Calculated properties

compound & case & method & result \\
\hline
gaseous SrCp2 & - & PBE0-D3(BJ) & r(Sr-C) between the central atom and the ligand 2.783 Å; IAO atomic charge at the Sr center 1.91 e; QTAIM charge on the central Sr 1.53 e \\
gaseous SrCp & name: (cyclopentadienyl)strontium & ωB97X-D3(BJ) & Sr–C distance (center to ligand) 2.744 Å \\